{"formula": "gaseous Mo(NH2)", "case": "name: amidomolybdenum", "xc": "ωB97M-V//ωB97X-D3(BJ)", "remark": "a structure keeps a stray imaginary mode", "spin multiplicity of the ground state": 6}